{"compound": "β-trisilicon tetranitride", "space_group": "P6_3/m", "system": "pair made of a Hf substitutional on Si and an O substitutional on N, charge 0, spin 1/2, on the N site with 3 Si at a mean 1.73 Å, about Cs symmetry, nucleus: Si with 4 N at 1.66 to 1.76 Å, 3.05 Å from the atom with the most spin, mean of 2 alike", "method": "DD-PBE0 on HSE06 geometries", "remark": "this charge is never the stable one; the isotropic part lacks core polarization", "isotropic hyperfine interaction with the ²⁹Si nucleus [MHz]": -55.9, "b(²⁹Si) (A∥ = a + 2b) [MHz]": -2.89}
{"compound": "the reaction MoO2I2(g) → Mo(s) + I2(g) + O2(g)", "method": "ωB97M(2) with measured sublimation enthalpies", "remark": "the same calculation in ωB97M-V missed its lab check", "ΔrH(298 K) [eV]": 5.10}